Relaxed structures from a DFT study of these cases:
- WF6 adsorbed on a full inhibitor layer of butanethiol (bound by BuSH → C4H9S* + ½ H2; 6.1 per nm²) on bare W(110)
- the reaction [C4H9S]* + WF6 → F* + [C4H9S]WF5* at a full inhibitor layer of butanethiol (bound by BuSH → C4H9S* + ½ H2; 6.1 per nm²) on bare W(110)
- the reaction WF6 → WF5* + F* at a full inhibitor layer of butanethiol (bound by BuSH → C4H9S* + ½ H2; 6.1 per nm²) on bare W(110)
- WF6 adsorbed on a full inhibitor layer of butanethiol (bound by BuSH → C4H9S* + ½ H2; 6.1 per nm²), less one molecule per cell, on bare W(110)
- the reaction [C4H9S]* + WF6 → F* + [C4H9S]WF5* at a full inhibitor layer of butanethiol (bound by BuSH → C4H9S* + ½ H2; 6.1 per nm²), less one molecule per cell, on bare W(110)
- the reaction WF6 → WF5* + F* at a full inhibitor layer of butanethiol (bound by BuSH → C4H9S* + ½ H2; 6.1 per nm²), less one molecule per cell, on bare W(110)

They can include metastable forms and reference structures, such as a clean host or a free molecule. Learned potentials proposed many of the starting structures, and made any amorphous part.

A slab (C32H72S8W84), relaxed in r2SCAN+rVV10 with the first 42 atoms held:
196
Lattice="12.9382 0 0 -5.9863 11.47 0 0 0 27.5" pbc="T T F"
W 3.862 0.273 6
W 11.586 0.819 6
W 6.373 1.365 6
W 1.159 1.912 6
W 8.883 2.458 6
W 3.669 3.004 6
W -1.545 3.55 6
W 6.179 4.096 6
W 0.965 4.643 6
W 8.69 5.189 6
W 3.476 5.735 6
W -1.738 6.281 6
W 5.986 6.827 6
W 0.772 7.374 6
W 8.497 7.92 6
W 3.283 8.466 6
W -1.931 9.012 6
W 5.793 9.558 6
W 0.579 10.104 6
W -4.635 10.651 6
W 3.09 11.197 6
W 0 0 8.235
W 7.724 0.546 8.235
W 2.51 1.092 8.235
W 10.235 1.639 8.235
W 5.021 2.185 8.235
W -0.193 2.731 8.235
W 7.531 3.277 8.235
W 2.317 3.823 8.235
W 10.042 4.37 8.235
W 4.828 4.916 8.235
W -0.386 5.462 8.235
W 7.338 6.008 8.235
W 2.124 6.554 8.235
W -3.09 7.101 8.235
W 4.635 7.647 8.235
W -0.579 8.193 8.235
W 7.145 8.739 8.235
W 1.931 9.285 8.235
W -3.283 9.832 8.235
W 4.441 10.378 8.235
W -0.772 10.924 8.235
W 3.879 0.273 10.471
W 11.577 0.824 10.469
W 6.387 1.367 10.453
W 1.16 1.897 10.485
W 8.882 2.475 10.465
W 3.669 3.004 10.474
W -1.54 3.555 10.467
W 6.171 4.089 10.471
W 0.952 4.646 10.469
W 8.692 5.179 10.462
W 3.474 5.723 10.475
W -1.749 6.303 10.475
W 5.982 6.823 10.468
W 0.764 7.372 10.497
W 8.483 7.921 10.459
W 3.273 8.459 10.462
W -1.939 8.994 10.476
W 5.798 9.572 10.485
W 0.565 10.088 10.474
W -4.621 10.651 10.463
W 3.088 11.204 10.458
W 7.713 0.526 12.598
W 2.53 1.082 12.644
W 10.251 1.641 12.621
W 4.832 4.906 12.641
W 7.322 5.993 12.633
W 7.163 8.726 12.624
W 1.957 9.341 12.637
W -3.28 9.814 12.637
W -0.75 10.927 12.599
W 5.046 2.151 12.675
W -0.187 2.733 12.65
W 7.556 3.264 12.696
W 2.332 3.816 12.688
W 10.036 4.372 12.678
W -0.392 5.416 12.65
W 2.152 6.561 12.67
W -3.098 7.088 12.67
W 4.633 7.64 12.659
W 4.404 10.337 12.666
W -0.578 8.172 12.8
W -5.977 11.454 12.771
S 11.182 0.283 14.451
S 3.977 3.451 14.476
S 6.291 7.256 14.466
S 1.305 7.952 14.499
S -4.262 11.208 14.528
S 0.355 4.137 14.587
S 8.919 3.457 14.725
S -1.82 7.095 14.717
H 2.662 1.569 15.837
H 5.453 4.853 15.787
H 7.389 4.948 15.849
H 9.028 5.612 15.838
H 2.978 9.07 15.805
H 7.023 9.194 15.762
H -2.893 8.971 15.865
C 1.865 0.852 16.037
H 0.915 1.392 16.043
C 4.474 4.423 16.003
H -1.523 4.496 16.034
C 8.44 4.71 16.019
C 6.976 8.125 15.981
C 1.926 8.848 16.01
H -1.131 8.998 16.049
H 1.368 9.789 16.028
H -1.005 2.795 16.106
C -0.661 3.832 16.128
H 3.735 5.225 16.066
H 7.996 7.744 16.072
C -2.016 8.356 16.082
H 5.054 10.155 16.237
C 5.229 11.231 16.241
H 4.977 1.621 16.328
H 6.364 2.621 16.628
H 6.255 11.421 16.566
H 9.199 0.187 16.856
H 10.263 1.576 16.9
H 5.096 8.128 17.031
C 10.219 0.501 17.107
C 5.409 2.306 17.065
C 4.5 3.522 17.223
H 2.331 7.112 17.206
C 6.133 7.808 17.199
C 2.098 0.054 17.304
H 1.078 3.51 17.346
C 0.188 4.151 17.343
H 0.558 5.18 17.259
H 6.091 6.722 17.336
H 0.684 7.709 17.34
C 1.73 8.028 17.267
H -4.506 10.617 17.29
H -2.848 11.182 17.333
C 8.666 4.138 17.41
H -3.048 7.012 17.4
C -2.124 7.603 17.396
H 8.283 3.113 17.458
H 3.48 3.198 17.458
H -1.31 6.869 17.46
H 9.741 4.066 17.604
H 4.83 4.124 18.082
H 6.261 0.677 18.217
H 6.913 4.948 18.34
C 5.648 1.568 18.373
H 8.289 6.025 18.377
H 3.155 9.141 18.418
H 6.627 9.553 18.355
H 0.734 1.209 18.495
C 7.998 4.976 18.496
C 6.681 8.464 18.462
C 2.114 8.816 18.514
C 10.513 0.246 18.585
C 1.772 0.86 18.559
H 2.389 1.764 18.583
H 7.747 8.224 18.558
C -2.093 8.498 18.629
H -1.159 9.075 18.636
H -2.901 9.231 18.565
H 1.513 9.732 18.559
H -1 2.978 18.707
C -0.567 3.985 18.658
H -1.414 4.681 18.675
H 11.534 0.581 18.805
H 4.705 1.245 18.824
H 4.521 10.639 18.781
H 6.159 2.204 19.102
H 8.509 0.635 19.316
H 9.582 2.03 19.37
C 9.536 0.949 19.514
C 5.941 8.03 19.72
H 4.879 8.28 19.657
C 1.972 0.072 19.847
H 0.747 5.235 19.841
H 2.531 7.102 19.775
C 1.934 8.018 19.797
H 1.149 3.52 19.9
C 0.319 4.23 19.871
C 8.32 4.518 19.912
H 6.015 6.948 19.859
C -2.228 7.704 19.922
H 0.888 7.73 19.931
H -4.627 10.637 19.854
H -1.441 6.948 20.005
H -3.186 7.179 19.959
H -2.972 11.233 19.961
H 7.961 3.502 20.089
H 9.398 4.522 20.092
H 9.758 0.74 20.562
H 6.345 8.512 20.612
H 1.702 0.667 20.722
H 7.857 5.168 20.657
H 2.236 8.593 20.675
H -0.239 4.133 20.805
H -2.167 8.348 20.802

A slab (C32H72S8W84), relaxed in r2SCAN+rVV10 with the first 42 atoms held:
196
Lattice="12.9382 0 0 -5.9863 11.47 0 0 0 27.5" pbc="T T F"
W 3.862 0.273 6
W 11.586 0.819 6
W 6.373 1.365 6
W 1.159 1.912 6
W 8.883 2.458 6
W 3.669 3.004 6
W -1.545 3.55 6
W 6.179 4.096 6
W 0.965 4.643 6
W 8.69 5.189 6
W 3.476 5.735 6
W -1.738 6.281 6
W 5.986 6.827 6
W 0.772 7.374 6
W 8.497 7.92 6
W 3.283 8.466 6
W -1.931 9.012 6
W 5.793 9.558 6
W 0.579 10.104 6
W -4.635 10.651 6
W 3.09 11.197 6
W 0 0 8.235
W 7.724 0.546 8.235
W 2.51 1.092 8.235
W 10.235 1.639 8.235
W 5.021 2.185 8.235
W -0.193 2.731 8.235
W 7.531 3.277 8.235
W 2.317 3.823 8.235
W 10.042 4.37 8.235
W 4.828 4.916 8.235
W -0.386 5.462 8.235
W 7.338 6.008 8.235
W 2.124 6.554 8.235
W -3.09 7.101 8.235
W 4.635 7.647 8.235
W -0.579 8.193 8.235
W 7.145 8.739 8.235
W 1.931 9.285 8.235
W -3.283 9.832 8.235
W 4.441 10.378 8.235
W -0.772 10.924 8.235
W 3.685 2.985 10.448
W -1.741 6.284 10.443
W 5.772 9.582 10.438
W 3.863 0.261 10.464
W 11.596 0.838 10.474
W 6.38 1.353 10.458
W 1.153 1.918 10.476
W 8.873 2.461 10.46
W -1.551 3.55 10.521
W 6.165 4.1 10.455
W 0.963 4.618 10.488
W 8.692 5.208 10.483
W 3.466 5.728 10.474
W 5.977 6.828 10.471
W 0.774 7.36 10.5
W 8.491 7.928 10.468
W 3.284 8.449 10.464
W -1.93 8.996 10.485
W 0.58 10.091 10.474
W -4.615 10.638 10.455
W 3.094 11.199 10.492
W 7.738 0.53 12.626
W 5.034 2.172 12.644
W 7.513 3.263 12.634
W 2.35 3.758 12.627
W 10.006 4.385 12.634
W 2.141 6.575 12.639
W 4.603 7.619 12.627
W 7.094 8.782 12.611
W 4.433 10.35 12.608
W 6.96 11.439 12.598
W 2.542 1.089 12.66
W -0.204 2.716 12.744
W 4.832 4.95 12.692
W -0.478 5.486 12.736
W 7.267 5.954 12.661
W -3.105 7.114 12.746
W -0.587 8.196 12.657
W 1.934 9.235 12.708
W -3.264 9.891 12.704
W -0.754 10.91 12.661
W 10.173 1.639 12.768
S 8.035 7.483 14.346
S 11.895 1.056 14.442
S 0.833 4.298 14.384
S 9.004 2.983 14.526
S 0.902 10.57 14.49
S 4.492 3.474 14.644
S -1.473 6.872 14.586
S -3.708 11.22 14.737
H 6.635 4.076 15.644
H 8.67 0.25 15.669
H 10.685 4.311 15.72
H -1.473 11.304 15.749
H 9.061 5.01 15.841
H -1.302 8.966 15.799
C 7.616 0.094 15.913
H 7.1 1.057 15.895
C 9.635 4.083 15.917
H 0.215 8.056 15.877
C 5.605 4.088 16.011
C -0.87 7.982 15.997
C 3.519 0.166 16.058
H 3.532 1.258 16.103
C -0.511 1.576 16.141
H 0.567 1.733 16.051
H 5.299 5.13 16.126
H 0.731 5.933 16.1
H 5.944 7.727 16.131
C 0.832 4.85 16.17
C 8.086 7.795 16.159
H -4.617 8.862 16.231
H -1.007 2.528 16.335
H 2.942 4.866 16.324
H 8.921 7.21 16.546
H -0.075 4.431 16.612
C 6.762 7.433 16.801
H 2.215 3.384 16.915
C 2.099 4.473 16.898
H 6.714 6.346 16.901
H 6.623 11.072 16.939
H 1.939 9.841 17.15
H 11.017 0.311 17.161
C 12.091 0.535 17.186
H 5.89 2.34 17.247
H 9.926 2.396 17.219
C 9.411 3.364 17.232
C 1.438 10.815 17.214
H 8.346 3.126 17.332
C 5.404 3.322 17.306
C -1.276 7.409 17.342
H 4.338 3.115 17.442
H -1.048 6.339 17.376
H -2.695 9.963 17.404
H 0.373 10.606 17.356
C -2.913 11.038 17.385
H -2.36 7.486 17.469
H -4.005 11.12 17.47
H 6.479 9.17 18.021
C 6.562 8.089 18.164
H 9.025 0.314 18.279
H -1.987 4.373 18.341
C 2.14 5.032 18.323
H 1.89 6.099 18.295
C 7.956 0.117 18.418
C 9.877 4.173 18.437
H 6.977 4.279 18.441
H 9.392 5.156 18.427
H 0.493 8.031 18.403
H 4.798 0.218 18.511
H 7.476 1.101 18.456
C 5.904 4.083 18.532
C -0.594 8.096 18.521
H -0.833 9.163 18.511
C 3.705 0.25 18.594
C -0.447 1.034 18.572
H 0.635 1.212 18.584
H 3.44 1.313 18.572
H 5.426 5.07 18.555
H 5.599 7.762 18.569
H -0.911 2.013 18.739
H 3.171 4.973 18.687
H 8.631 8.183 18.826
H 0.186 4.318 18.973
C 7.67 7.787 19.165
C 1.229 4.303 19.3
H 7.784 6.708 19.308
H 1.525 3.255 19.395
H 6.66 10.612 19.624
C 12.113 0.09 19.705
H 2.225 9.872 19.723
C 1.746 10.854 19.735
H 5.056 11.338 19.694
H 6.072 2.352 19.836
H 10.088 2.492 19.795
C 5.616 3.346 19.834
C 9.599 3.469 19.76
H 8.529 3.3 19.896
H -0.749 6.426 19.896
C -1.013 7.485 19.852
H 0.679 10.697 19.919
C -2.723 11.109 19.916
H 4.54 3.208 19.973
H -2.095 7.559 19.993
H -2.449 10.053 19.976
H -3.809 11.171 20.03
H 7.461 8.231 20.141
H 1.268 4.753 20.294
H 9.958 4.055 20.608
H 2.151 11.416 20.579
H 12.355 0.525 20.677
H 5.997 3.891 20.701
H -0.532 7.987 20.694
H 3.719 0.151 20.767

A slab (C32F6H72S8W85), relaxed in r2SCAN+rVV10 with the first 42 atoms held:
203
Lattice="12.9382 0 0 -5.9863 11.47 0 0 0 30" pbc="T T F"
W 3.862 0.273 6
W 11.586 0.819 6
W 6.373 1.365 6
W 1.159 1.912 6
W 8.883 2.458 6
W 3.669 3.004 6
W -1.545 3.55 6
W 6.179 4.096 6
W 0.965 4.643 6
W 8.69 5.189 6
W 3.476 5.735 6
W -1.738 6.281 6
W 5.986 6.827 6
W 0.772 7.374 6
W 8.497 7.92 6
W 3.283 8.466 6
W -1.931 9.012 6
W 5.793 9.558 6
W 0.579 10.104 6
W -4.635 10.651 6
W 3.09 11.197 6
W 0 0 8.235
W 7.724 0.546 8.235
W 2.51 1.092 8.235
W 10.235 1.639 8.235
W 5.021 2.185 8.235
W -0.193 2.731 8.235
W 7.531 3.277 8.235
W 2.317 3.823 8.235
W 10.042 4.37 8.235
W 4.828 4.916 8.235
W -0.386 5.462 8.235
W 7.338 6.008 8.235
W 2.124 6.554 8.235
W -3.09 7.101 8.235
W 4.635 7.647 8.235
W -0.579 8.193 8.235
W 7.145 8.739 8.235
W 1.931 9.285 8.235
W -3.283 9.832 8.235
W 4.441 10.378 8.235
W -0.772 10.924 8.235
W 6.377 1.348 10.433
W 3.693 2.997 10.446
W -1.73 6.276 10.437
W 3.261 8.463 10.448
W 5.755 9.573 10.417
W 3.848 0.259 10.459
W 11.586 0.823 10.484
W 1.161 1.926 10.499
W 8.877 2.461 10.454
W -1.535 3.545 10.524
W 6.176 4.109 10.479
W 0.982 4.635 10.511
W 8.704 5.211 10.486
W 3.477 5.723 10.491
W 6.005 6.8 10.458
W 0.774 7.356 10.492
W 8.496 7.926 10.464
W -1.942 8.99 10.481
W 0.567 10.093 10.464
W -4.621 10.639 10.459
W 3.092 11.204 10.492
W 7.704 0.555 12.632
W 5.037 2.168 12.63
W 7.539 3.219 12.578
W 10.028 4.382 12.642
W 4.576 7.68 12.596
W -0.601 8.192 12.645
W 7.041 8.779 12.574
W -0.804 10.907 12.63
W 6.911 11.423 12.593
W 2.531 1.074 12.652
W 2.419 3.794 12.688
W 7.331 6.053 12.684
W 2.133 6.611 12.733
W -3.056 7.05 12.722
W 1.862 9.298 12.655
W -3.316 9.852 12.727
W 4.378 10.355 12.722
W 10.177 1.632 12.766
W -0.169 2.713 12.755
W 4.881 4.894 12.762
W -0.455 5.482 12.75
S 8.263 7.8 14.33
S 11.9 1.132 14.398
S 0.843 4.263 14.413
F 6.234 5.463 14.357
S 9.032 2.995 14.517
S 0.796 10.616 14.457
S 4.241 3.269 14.621
S -1.392 6.856 14.591
S -3.81 11.25 14.709
F 2.269 6.922 14.783
F 4.17 10.252 14.824
W 3.993 8.205 15.019
H 7.001 1.174 15.729
H 8.472 0.167 15.826
H 6.304 3.519 15.833
H -2.06 3.998 15.752
H 9.453 5.043 15.757
F 5.653 8.65 15.804
H -1.634 11.454 15.791
C 7.385 0.167 15.919
C 9.796 4.018 15.906
H 0.359 7.952 15.875
H -1.155 8.876 15.91
H 2.456 4.9 16.02
F 4.324 6.636 16.028
C -0.721 7.879 16.027
C 3.326 0.184 16.107
C 5.274 3.746 16.113
C 1.378 4.788 16.13
C 8.436 8.1 16.135
F 2.525 8.906 16.073
H 3.218 1.263 16.232
C 12.185 1.3 16.205
H 5.164 4.822 16.206
H 0.948 5.781 16.236
H 7.984 9.085 16.24
H 0.335 1.336 16.274
H -3.428 8.183 16.29
H -1.167 2.268 16.485
H 6.018 10.686 16.684
H 6.739 6.954 16.788
H 10.526 0.119 16.9
C 11.612 0.174 17.034
H 8.277 6.129 17.012
C 7.782 7.103 17.068
H 1.442 2.893 17.151
C 9.356 3.424 17.23
H 9.617 2.359 17.256
H 8.262 3.462 17.286
H -0.076 3.762 17.337
C 1.008 3.89 17.28
H -0.774 6.173 17.34
C -1.093 7.221 17.343
H 1.266 10.036 17.325
H -0.148 11.082 17.31
C 0.945 11.075 17.25
H 5.16 1.997 17.375
C 4.843 3.044 17.382
H -2.657 9.907 17.381
H -4.167 10.79 17.37
C -3.077 10.919 17.375
H 3.749 3.033 17.458
H -2.182 7.191 17.458
H 8.602 0.462 18.287
C 7.517 0.393 18.419
H 7.148 1.425 18.401
H -1.893 4.087 18.392
H 9.685 5.181 18.442
C 11.948 0.382 18.509
H 6.499 3.848 18.494
C 9.951 4.119 18.452
C 7.875 7.662 18.489
C -0.479 7.933 18.546
H 0.613 7.914 18.455
H 7.475 8.682 18.484
H -0.761 8.991 18.525
H 0.1 0.395 18.632
C 5.411 3.77 18.598
C 1.505 4.498 18.593
H 2.596 4.582 18.564
H 5.042 4.801 18.583
C 3.291 0.163 18.666
H 4.368 0.348 18.691
H 2.822 1.154 18.673
H 1.131 5.523 18.677
H 11.6 1.372 18.829
H -4.009 7.76 18.777
H 5.661 9.78 19.074
H 6.065 6.787 19.278
H 4.259 10.802 19.347
C 5.35 10.776 19.397
C 7.129 6.831 19.52
H 7.505 5.805 19.55
H 1.434 2.656 19.743
H 9.782 2.429 19.804
H 8.4 3.518 19.848
C 9.489 3.481 19.756
C 1.068 3.685 19.804
H 1.649 10.212 19.815
C 1.228 11.219 19.766
C 5.067 3.114 19.928
H -0.022 3.637 19.873
H -0.636 6.253 19.916
C -0.915 7.309 19.865
H -2.61 9.881 19.942
H -4.187 10.667 19.914
C -3.109 10.854 19.906
H 0.15 11.13 19.933
H 5.475 2.102 19.99
H -2.001 7.362 19.984
H 3.985 3.04 20.062
H 5.642 10.901 20.442
H 7.232 7.255 20.521
H 7.631 0.33 20.592
H 9.915 3.99 20.623
H 1.443 4.119 20.733
H -0.462 7.818 20.718
H 5.469 3.687 20.766
H -2.855 11.393 20.822

A slab (C32F6H72S8W85), relaxed in r2SCAN+rVV10 with the first 42 atoms held:
203
Lattice="12.9382 0 0 -5.9863 11.47 0 0 0 30" pbc="T T F"
W 3.862 0.273 6
W 11.586 0.819 6
W 6.373 1.365 6
W 1.159 1.912 6
W 8.883 2.458 6
W 3.669 3.004 6
W -1.545 3.55 6
W 6.179 4.096 6
W 0.965 4.643 6
W 8.69 5.189 6
W 3.476 5.735 6
W -1.738 6.281 6
W 5.986 6.827 6
W 0.772 7.374 6
W 8.497 7.92 6
W 3.283 8.466 6
W -1.931 9.012 6
W 5.793 9.558 6
W 0.579 10.104 6
W -4.635 10.651 6
W 3.09 11.197 6
W 0 0 8.235
W 7.724 0.546 8.235
W 2.51 1.092 8.235
W 10.235 1.639 8.235
W 5.021 2.185 8.235
W -0.193 2.731 8.235
W 7.531 3.277 8.235
W 2.317 3.823 8.235
W 10.042 4.37 8.235
W 4.828 4.916 8.235
W -0.386 5.462 8.235
W 7.338 6.008 8.235
W 2.124 6.554 8.235
W -3.09 7.101 8.235
W 4.635 7.647 8.235
W -0.579 8.193 8.235
W 7.145 8.739 8.235
W 1.931 9.285 8.235
W -3.283 9.832 8.235
W 4.441 10.378 8.235
W -0.772 10.924 8.235
W 6.378 1.353 10.447
W 3.694 3.002 10.434
W 6.007 6.815 10.42
W 3.258 8.471 10.438
W 5.765 9.559 10.437
W 3.854 0.266 10.46
W 11.581 0.816 10.479
W 1.153 1.921 10.475
W 8.877 2.46 10.455
W -1.537 3.549 10.525
W 6.182 4.116 10.466
W 0.976 4.637 10.507
W 8.699 5.195 10.471
W 3.472 5.744 10.471
W -1.722 6.281 10.456
W 0.766 7.355 10.5
W 8.489 7.91 10.49
W -1.94 9.009 10.475
W 0.562 10.096 10.478
W -4.623 10.639 10.461
W 3.095 11.205 10.495
W 7.717 0.55 12.638
W 2.555 1.136 12.623
W 5.022 2.19 12.65
W 7.533 3.243 12.579
W 2.334 3.811 12.633
W 10.037 4.404 12.64
W 4.838 4.936 12.65
W -3.14 7.058 12.608
W 4.651 7.637 12.608
W 7.107 8.721 12.643
W 1.882 9.273 12.648
W 6.922 11.417 12.575
W -0.183 2.707 12.744
W 2.174 6.615 12.738
W -0.605 8.212 12.686
W 4.409 10.334 12.722
W -0.776 10.927 12.652
W 10.189 1.622 12.767
W -0.456 5.524 12.837
W 7.297 5.98 12.827
W -3.301 9.89 12.766
S 11.917 1.116 14.395
S 0.819 4.16 14.437
S -4.241 8.296 14.38
S 9.033 3.017 14.495
S 0.863 10.578 14.47
S 4.476 3.493 14.632
F 7.317 5.799 14.745
S -1.109 7.009 14.745
S -3.666 11.467 14.723
F 2.513 6.721 14.79
F 4.303 10.147 14.802
W 4.242 8.061 15.048
H 8.619 0.147 15.731
H 9.333 5.079 15.715
H 4.331 0.928 15.751
H 7.121 1.109 15.766
H -2.122 4.102 15.753
F 5.855 8.609 15.849
C 7.542 0.111 15.902
C 9.731 4.078 15.887
H 6.247 4.565 15.89
H 0.592 8.33 15.859
C 3.635 0.132 16.028
F 4.655 6.486 15.98
F 2.755 8.761 16.026
H -1.807 10.654 16.027
H 6.253 2.797 16.094
H 2.078 3.185 16.149
C 5.628 3.693 16.087
H 2.212 4.944 16.138
C 0.042 7.437 16.143
C 12.112 1.322 16.211
C 1.503 4.114 16.167
H 0.772 6.638 16.247
C -4.16 8.674 16.182
H 0.249 1.468 16.339
H -4.803 9.551 16.264
H -3.124 8.967 16.355
H 11.578 2.24 16.453
H 6.103 10.695 16.661
H 10.538 0 16.837
H 7.338 7.233 16.865
C 11.609 0.142 17.01
H 9.013 6.723 17.053
C 8.338 7.58 17.128
H 9.529 2.409 17.228
C 9.293 3.48 17.211
C 1.207 10.98 17.248
H 2.493 1.391 17.347
H 8.204 3.55 17.286
H 4.148 4.686 17.264
H -0.065 5.074 17.305
H -1.374 8.556 17.312
H 1.704 10.015 17.34
H 0.129 10.799 17.309
C 2.942 0.389 17.358
H -0.076 3.325 17.399
C 4.833 3.842 17.368
C 0.578 4.193 17.358
C -0.777 7.641 17.407
H 4.222 2.949 17.544
H -1.499 6.821 17.525
H -3.881 11.159 17.47
H 8.697 0.627 18.299
H 7.123 1.385 18.305
H 6.403 4.933 18.334
C 7.627 0.416 18.396
H -1.914 4.047 18.354
C 9.939 4.152 18.419
H 9.738 5.228 18.391
C 11.868 0.337 18.501
H 4.688 0.957 18.497
H 7.838 9.114 18.544
C 3.851 0.253 18.573
H 2.107 3.382 18.636
C 5.739 4.094 18.568
C 1.41 4.227 18.643
H 2.036 5.125 18.648
C 8.352 8.145 18.551
H 0.795 8.557 18.559
H -1.692 10.721 18.567
H 0.009 0.433 18.676
H 6.386 3.225 18.727
C 0.083 7.735 18.664
H 11.421 1.283 18.833
H 0.685 6.827 18.755
H -3.552 8.355 18.851
H 5.726 9.699 18.982
H 4.232 10.595 19.21
H 6.634 7.076 19.317
C 5.317 10.653 19.321
H 8.166 6.26 19.623
C 7.683 7.239 19.575
C 9.448 3.572 19.74
H 4.347 5.283 19.728
H 9.649 2.498 19.796
C 4.966 4.39 19.846
C 1.364 11.282 19.766
C 3.1 0.468 19.88
H 2.638 1.459 19.911
H -0.029 3.242 19.932
H 8.37 3.708 19.853
C 0.552 4.168 19.899
H -0.153 5.002 19.938
C -0.753 7.929 19.922
H -1.316 8.865 19.883
H 1.909 10.343 19.896
H 0.302 11.063 19.895
H -1.479 7.118 20.041
H -3.685 11.199 19.993
H 4.305 3.559 20.108
H 5.542 10.762 20.384
H 7.654 0.488 20.568
H 9.939 4.048 20.591
H 7.719 7.676 20.576
H 3.761 0.382 20.744
H 5.639 4.56 20.69
H 1.168 4.209 20.799
H -0.13 7.955 20.819

A slab (C32H72S8W84), relaxed in r2SCAN+rVV10 with the first 42 atoms held:
196
Lattice="12.9382 0 0 -5.9863 11.47 0 0 0 27.5" pbc="T T F"
W 3.862 0.273 6
W 11.586 0.819 6
W 6.373 1.365 6
W 1.159 1.912 6
W 8.883 2.458 6
W 3.669 3.004 6
W -1.545 3.55 6
W 6.179 4.096 6
W 0.965 4.643 6
W 8.69 5.189 6
W 3.476 5.735 6
W -1.738 6.281 6
W 5.986 6.827 6
W 0.772 7.374 6
W 8.497 7.92 6
W 3.283 8.466 6
W -1.931 9.012 6
W 5.793 9.558 6
W 0.579 10.104 6
W -4.635 10.651 6
W 3.09 11.197 6
W 0 0 8.235
W 7.724 0.546 8.235
W 2.51 1.092 8.235
W 10.235 1.639 8.235
W 5.021 2.185 8.235
W -0.193 2.731 8.235
W 7.531 3.277 8.235
W 2.317 3.823 8.235
W 10.042 4.37 8.235
W 4.828 4.916 8.235
W -0.386 5.462 8.235
W 7.338 6.008 8.235
W 2.124 6.554 8.235
W -3.09 7.101 8.235
W 4.635 7.647 8.235
W -0.579 8.193 8.235
W 7.145 8.739 8.235
W 1.931 9.285 8.235
W -3.283 9.832 8.235
W 4.441 10.378 8.235
W -0.772 10.924 8.235
W -1.711 6.276 10.449
W 3.29 8.46 10.447
W 5.783 9.579 10.44
W 3.85 0.266 10.47
W 11.588 0.825 10.471
W 6.377 1.355 10.46
W 1.164 1.927 10.481
W 8.876 2.465 10.466
W 3.675 2.999 10.485
W -1.558 3.545 10.48
W 6.165 4.099 10.473
W 0.966 4.618 10.479
W 8.679 5.198 10.472
W 3.464 5.715 10.486
W 5.98 6.832 10.469
W 0.78 7.369 10.483
W 8.504 7.924 10.469
W -1.926 9.004 10.463
W 0.577 10.095 10.47
W -4.617 10.65 10.464
W 3.093 11.205 10.487
W 0.002 0.024 12.63
W 7.725 0.548 12.618
W 10.037 4.398 12.607
W 2.141 6.58 12.598
W -3.124 7.101 12.609
W 4.623 7.648 12.617
W 7.107 8.744 12.607
W 4.423 10.348 12.641
W -0.763 10.9 12.644
W 2.513 1.052 12.683
W 5.029 2.169 12.657
W -0.192 2.748 12.661
W 7.514 3.268 12.657
W 4.83 4.958 12.674
W -0.433 5.502 12.694
W 7.28 5.978 12.692
W -0.587 8.192 12.697
W 1.948 9.267 12.677
W -3.279 9.851 12.715
W 10.221 1.637 12.77
W 2.287 3.819 12.782
S 8.251 7.554 14.378
S 11.385 0.184 14.467
S 9.126 3.079 14.515
S 4.221 3.457 14.539
S 0.859 10.558 14.47
S 0.716 3.714 14.704
S -0.888 6.85 14.719
S -3.612 11.135 14.757
H 8.475 0.444 15.677
H 0.849 1.493 15.695
H 9.367 5.155 15.731
H 5.423 8.934 15.673
H 3.788 9.524 15.722
H 4.434 0.505 15.772
H 5.344 5.194 15.833
H 0.991 7.952 15.816
C 7.456 0.129 15.917
H 6.81 1.012 15.927
H 6.147 3.616 15.932
C 9.74 4.149 15.93
H -2.109 4.162 15.851
H -1.726 10.215 15.94
C 5.183 4.128 16.005
H 1.073 6.175 15.968
C 0.417 7.049 16.032
C -2.248 11.172 16.029
C 0.977 2.501 16.087
C 8.684 7.863 16.16
H -4.223 8.955 16.205
C 5.266 10.995 16.218
H -3.238 7.474 16.265
C 4.748 9.576 16.251
H 2.025 2.633 16.37
H 6.284 11.082 16.609
H 10.601 0.223 16.753
H 6.702 7.565 16.93
H -0.983 2.529 16.954
H 4.67 6.939 17.096
H 3.049 7.603 17.131
H 2.032 9.914 17.119
C 0.043 2.784 17.247
H 8.143 3.581 17.243
C 9.24 3.585 17.245
H 7.767 6.195 17.172
C 7.729 7.29 17.182
C 1.392 10.799 17.202
H 9.545 2.535 17.332
H 4.152 2.776 17.316
C 4.448 3.833 17.296
H 3.521 4.419 17.329
H 0.373 10.426 17.334
H -0.982 6.242 17.439
C -0.322 7.116 17.359
H -0.987 7.991 17.353
C -2.872 11.352 17.402
H 2.685 0.883 17.476
H 0.044 3.857 17.479
H -3.717 10.659 17.507
C 4.013 7.619 17.644
C 4.589 9.03 17.666
H 0.523 0.934 18.239
H 5.556 9.043 18.181
H 3.936 9.693 18.245
H 8.829 0.471 18.314
H 9.497 5.419 18.346
C 7.787 0.147 18.424
H 4.888 0.39 18.516
H 7.194 1.069 18.458
C 0.429 1.994 18.497
H 6.17 3.475 18.523
C 5.297 4.138 18.525
H -2.097 4.311 18.476
C 9.749 4.36 18.456
H 5.687 5.158 18.452
H 1.208 8.066 18.537
H -1.449 10.141 18.466
H 1.248 6.315 18.595
C 0.571 7.178 18.591
H 3.869 7.215 18.649
C 8.083 7.826 18.571
H 7.924 8.912 18.574
C -1.915 11.129 18.566
H -3.781 7.684 18.749
H 1.424 2.316 18.824
H 11.386 1.785 19.336
C -0.565 2.145 19.638
H 6.214 7.311 19.55
C 7.289 7.185 19.699
H 2.248 9.944 19.735
C 1.636 10.85 19.729
C 9.18 3.824 19.764
H 8.091 3.913 19.782
C 4.522 3.971 19.825
H 7.489 6.113 19.758
H 9.422 2.767 19.894
H 4.137 2.952 19.925
H -0.673 3.189 19.941
H 3.667 4.652 19.857
C -0.244 7.207 19.878
H -0.922 8.066 19.888
H 0.598 10.541 19.872
C -2.616 11.223 19.915
H 2.896 0.729 20.046
H -0.856 6.306 19.972
H -3.4 10.465 19.995
H -0.255 1.573 20.515
H 9.574 4.366 20.627
H 1.929 11.455 20.59
H 5.148 4.18 20.696
H 7.546 7.624 20.665
H -1.921 11.075 20.744
H 0.391 7.277 20.763
